Pb substituting for Cd in TiCd (P4/nmm) (25% Pb) was studied in r²SCAN+rVV10, where its density of states within about 0.4 eV of the Fermi level equals 0.673 states/eV per atom.
The (100) surface of IrPtSi2 (Pmn21) (5.3 Å film) was studied in PBEsol, where its mean distance to the nearest neighbour equals 2.355 Å, its distance between the film's outermost nuclei equals 3.410 Å and its shortest distance between two atoms equals 2.325 Å.